Simulation summary

At the transition-state theory on optB88-vdW//r²SCAN+rVV10 level, bis(cyclopentadienyl)dihydridomolybdenum adsorbed on a full inhibitor layer of acetylacetone (enol) (bound by Hacac + NH2* → C5H7O2* + NH3; 3.4 per nm²), less one molecule per cell, on a-Si3N4 slab terminated by NH2 (4.3 nm⁻²) and NH (4.3 nm⁻²) (slab cell with a surface area of 1.16 nm²) (remark: not checked against measurements; one patch of a glass that a learned potential made; the slab has a lower form; with estimated vibrations) shows a k_B T² d ln k_des/dT for molecular desorption at 250 °C of 0.81 eV, a log10 k_des (k_des in s⁻¹) for desorption of the intact molecule at 150 °C of 7.3, a log10 k_des (k_des in s⁻¹) for desorption of the intact molecule at 250 °C of 9.2 and a log10 k_des (k_des in s⁻¹) for desorption of the intact molecule at 350 °C of 10.4.

At the transition-state theory on ωB97M-V//r²SCAN+rVV10 level, tricarbonyl(trimethylenemethane)ruthenium adsorbed on a full inhibitor layer of aniline (bound by aniline + OH* → C6H6N* + H2O; 3.9 per nm²), less one molecule per cell, on amorphous Ta2O5 surface with an OH density of 4.7 nm⁻² (slab cell with a surface area of 1.27 nm²) (remark: not checked against measurements; one patch of a glass that a learned potential made; the slab has a lower form; with estimated vibrations) shows a k_B T² d ln k_des/dT for molecular desorption at 250 °C of 0.61 eV, a log10 k_des (k_des in s⁻¹) for desorption of the intact molecule at 150 °C of 10.3, a log10 k_des (k_des in s⁻¹) for desorption of the intact molecule at 250 °C of 11.7 and a log10 k_des (k_des in s⁻¹) for desorption of the intact molecule at 350 °C of 12.6.

According to transition-state theory on optB88-vdW//r²SCAN+rVV10, (cyclopentadienyl)tris(dimethylamido)hafnium adsorbed on a full inhibitor layer of HCOOH (bound by HCOOH + OH* → CHO2* + H2O; 6.7 per nm²) on amorphous HfO2 with 6.7 OH per nm² (1.19 nm² cell) (remark: not checked against measurements; one patch of a glass that a learned potential made; with estimated vibrations) has a k_B T² d ln k_des/dT for molecular desorption at 250 °C of 1.14 eV, a log10 k_des (k_des in s⁻¹) for desorption of the intact molecule at 150 °C of 5.5, a log10 k_des (k_des in s⁻¹) for desorption of the intact molecule at 250 °C of 8.1 and a log10 k_des (k_des in s⁻¹) for desorption of the intact molecule at 350 °C of 9.8.

At the transition-state theory on r²SCAN+rVV10 level, Mo(CO)6 adsorbed on a full inhibitor layer of 1,2,4-triazole (bound by triazole + OH* → C2H2N3* + H2O; 3.4 per nm²) on amorphous SiO2 with 4.1 OH per nm² (1.45 nm² cell) (remark: not checked against measurements; one patch of a glass that a learned potential made; the slab has a lower form; with estimated vibrations) shows a k_B T² d ln k_des/dT for molecular desorption at 250 °C of 0.50 eV, a log10 of the pre-exponential factor for molecular desorption in s⁻¹ at 250 °C of 16.4, a log10 k_des (k_des in s⁻¹) for desorption of the intact molecule at 150 °C of 10.5, a log10 k_des (k_des in s⁻¹) for desorption of the intact molecule at 250 °C of 11.6 and a log10 k_des (k_des in s⁻¹) for desorption of the intact molecule at 350 °C of 12.4.

At the transition-state theory on optB88-vdW//r²SCAN+rVV10 level, TaCl5 adsorbed on pristine Mo(110) (slab cell with a surface area of 1.12 nm²) (remark: not checked against measurements) shows a k_B T² d ln k_des/dT for molecular desorption at 250 °C of 4.13 eV, a log10 k_des (k_des in s⁻¹) for desorption of the intact molecule at 150 °C of -31.8, a log10 k_des (k_des in s⁻¹) for desorption of the intact molecule at 250 °C of -22.4, a log10 k_des (k_des in s⁻¹) for desorption of the intact molecule at 350 °C of -16.0 and a log10 k_des (k_des in s⁻¹) for desorption of the intact molecule at 450 °C of -11.4.

According to transition-state theory on r²SCAN+rVV10, MoO2Cl2 adsorbed on a full inhibitor layer of acetylacetone (enol) (bound by Hacac → C5H7O2* + ½ H2; 2.7 per nm²) on pristine W(110) (slab cell with a surface area of 1.48 nm²) (remark: not checked against measurements; it binds more strongly between the inhibitors; with estimated vibrations) has a k_B T² d ln k_des/dT for molecular desorption at 400 °C of 0.50 eV, a log10 of the pre-exponential factor for molecular desorption in s⁻¹ at 400 °C of 16.4, a log10 k_des (k_des in s⁻¹) for desorption of the intact molecule at 250 °C of 11.6 and a log10 k_des (k_des in s⁻¹) for desorption of the intact molecule at 400 °C of 12.7.

At the transition-state theory on rev-vdW-DF2//r²SCAN+rVV10 level, bis(cyclopentadienyl)ruthenium adsorbed on a full inhibitor layer of pyridine (bound by pyridine → pyridine*; 2.5 per nm²) on pristine Ru(0001) (slab cell with a surface area of 1.57 nm²) (remark: not checked against measurements; with estimated vibrations) shows a k_B T² d ln k_des/dT for molecular desorption at 250 °C of 0.55 eV, a log10 k_des (k_des in s⁻¹) for desorption of the intact molecule at 150 °C of 9.7, a log10 k_des (k_des in s⁻¹) for desorption of the intact molecule at 250 °C of 11.0 and a log10 k_des (k_des in s⁻¹) for desorption of the intact molecule at 350 °C of 11.8.

According to transition-state theory on rev-vdW-DF2//r²SCAN+rVV10, bis(ethylcyclopentadienyl)ruthenium adsorbed on a full inhibitor layer of acetic acid (bound by AcOH + OH* → C2H3O2* + H2O; 4.1 per nm²) on amorphous TiO2 with 4.1 OH per nm² (1.46 nm² cell) (remark: not checked against measurements; one patch of a glass that a learned potential made; with estimated vibrations) has a k_B T² d ln k_des/dT for molecular desorption at 250 °C of 0.78 eV, a log10 k_des (k_des in s⁻¹) for desorption of the intact molecule at 150 °C of 8.9, a log10 k_des (k_des in s⁻¹) for desorption of the intact molecule at 250 °C of 10.7 and a log10 k_des (k_des in s⁻¹) for desorption of the intact molecule at 350 °C of 11.9.

At the transition-state theory on rev-vdW-DF2//r²SCAN+rVV10 level, 3-hexyne adsorbed on model native oxide of Cu: Cu2O(100), bridging OH coverage 5.6 per nm² (slab cell with a surface area of 1.43 nm²) (remark: not checked against measurements) shows a k_B T² d ln k_des/dT for molecular desorption at 250 °C of 0.54 eV, a log10 k_des (k_des in s⁻¹) for desorption of the intact molecule at 150 °C of 10.4, a log10 k_des (k_des in s⁻¹) for desorption of the intact molecule at 250 °C of 11.6, a log10 k_des (k_des in s⁻¹) for desorption of the intact molecule at 350 °C of 12.5 and a log10 k_des (k_des in s⁻¹) for desorption of the intact molecule at 450 °C of 13.0.

According to transition-state theory on ωB97M-V//r²SCAN+rVV10, tricarbonyl(trimethylenemethane)ruthenium adsorbed on a full inhibitor layer of butylphosphonic acid (bound by BuPO3H2 + OH* → PC4H10O3* + H2O; 4.5 per nm²) on hydroxylated m-ZrO2(-111), bridging OH coverage 4.5 nm⁻² (slab cell with a surface area of 1.33 nm²) (remark: not checked against measurements; the reference layer relaxed to a lower form; with estimated vibrations) has a k_B T² d ln k_des/dT for molecular desorption at 250 °C of 0.58 eV, a log10 k_des (k_des in s⁻¹) for desorption of the intact molecule at 150 °C of 10.6, a log10 k_des (k_des in s⁻¹) for desorption of the intact molecule at 250 °C of 11.9 and a log10 k_des (k_des in s⁻¹) for desorption of the intact molecule at 350 °C of 12.8.

At the transition-state theory on r²SCAN+rVV10 level, MoO2Cl2 adsorbed on a full inhibitor layer of chlorotrimethylsilane (bound by SiMe3Cl + H* → SiC3H9* + HCl; 2.7 per nm²), less one molecule per cell, on amorphous Al2O3 surface with an OH density of 7.2 nm⁻² (slab cell with a surface area of 1.11 nm²) (remark: not checked against measurements; one patch of a glass that a learned potential made; the slab has a lower form; with estimated vibrations) shows a k_B T² d ln k_des/dT for molecular desorption at 400 °C of 1.17 eV, a log10 of the pre-exponential factor for molecular desorption in s⁻¹ at 400 °C of 17.8, a log10 k_des (k_des in s⁻¹) for desorption of the intact molecule at 250 °C of 6.6, a log10 k_des (k_des in s⁻¹) for desorption of the intact molecule at 400 °C of 9.1 and a log10 k_des (k_des in s⁻¹) for desorption of the intact molecule at 550 °C of 10.7.

According to transition-state theory on optB88-vdW//r²SCAN+rVV10, bis(ethylcyclopentadienyl)ruthenium adsorbed on a full inhibitor layer of aniline (bound by aniline → C6H6N* + ½ H2; 2.0 per nm²), less one molecule per cell, on pristine Co(0001) (slab cell with a surface area of 1.47 nm²) (remark: not checked against measurements; with estimated vibrations) has a k_B T² d ln k_des/dT for molecular desorption at 250 °C of 1.07 eV, a log10 k_des (k_des in s⁻¹) for desorption of the intact molecule at 150 °C of 5.4, a log10 k_des (k_des in s⁻¹) for desorption of the intact molecule at 250 °C of 7.9 and a log10 k_des (k_des in s⁻¹) for desorption of the intact molecule at 350 °C of 9.5.

According to transition-state theory on rev-vdW-DF2//r²SCAN+rVV10, TiCl4 adsorbed on a full inhibitor layer of acetylacetone (enol) (bound by Hacac → C5H7O2* + ½ H2; 3.4 per nm²), less one molecule per cell, on clean TiN(100) surface (slab cell with a surface area of 1.78 nm²) (remark: not checked against measurements; it binds more strongly between the inhibitors; the adsorbed precursor is ionized, so this holds only at about one per cell; with estimated vibrations) has a k_B T² d ln k_des/dT for molecular desorption at 250 °C of 0.66 eV, a log10 k_des (k_des in s⁻¹) for desorption of the intact molecule at 150 °C of 8.4, a log10 k_des (k_des in s⁻¹) for desorption of the intact molecule at 250 °C of 9.9 and a log10 k_des (k_des in s⁻¹) for desorption of the intact molecule at 350 °C of 10.9.

According to transition-state theory on rev-vdW-DF2//r²SCAN+rVV10, pyridine adsorbed on native oxide of tungsten, modeled as amorphous WO3 with 4.1 OH per nm² (slab cell with a surface area of 1.46 nm²) (remark: not checked against measurements; one patch of a glass that a learned potential made) has a k_B T² d ln k_des/dT for molecular desorption at 250 °C of 0.96 eV, a log10 k_des (k_des in s⁻¹) for desorption of the intact molecule at 150 °C of 5.8, a log10 k_des (k_des in s⁻¹) for desorption of the intact molecule at 250 °C of 8.0, a log10 k_des (k_des in s⁻¹) for desorption of the intact molecule at 350 °C of 9.5 and a log10 k_des (k_des in s⁻¹) for desorption of the intact molecule at 450 °C of 10.6.

According to transition-state theory on rev-vdW-DF2//r²SCAN+rVV10, MoCl5 adsorbed on Si(100) (2×1) reconstructed surface with every dimer atom capped by one H (slab cell with a surface area of 1.18 nm²) (remark: not checked against measurements) has a k_B T² d ln k_des/dT for molecular desorption at 250 °C of 0.61 eV, a log10 k_des (k_des in s⁻¹) for desorption of the intact molecule at 150 °C of 9.1, a log10 k_des (k_des in s⁻¹) for desorption of the intact molecule at 250 °C of 10.6, a log10 k_des (k_des in s⁻¹) for desorption of the intact molecule at 350 °C of 11.5 and a log10 k_des (k_des in s⁻¹) for desorption of the intact molecule at 450 °C of 12.2.

At the transition-state theory on optB88-vdW//r²SCAN+rVV10 level, MoOF4 adsorbed on AlN(0001) with 75% of the surface Al atoms bearing NH2 and 25% bearing NH3 (slab cell with a surface area of 1.00 nm²) (remark: not checked against measurements; includes a surface proton's move; the polar slab has an unscreened field) shows a k_B T² d ln k_des/dT for molecular desorption at 250 °C of 0.95 eV, a log10 k_des (k_des in s⁻¹) for desorption of the intact molecule at 150 °C of 7.2, a log10 k_des (k_des in s⁻¹) for desorption of the intact molecule at 250 °C of 9.3, a log10 k_des (k_des in s⁻¹) for desorption of the intact molecule at 350 °C of 10.8 and a log10 k_des (k_des in s⁻¹) for desorption of the intact molecule at 450 °C of 11.9.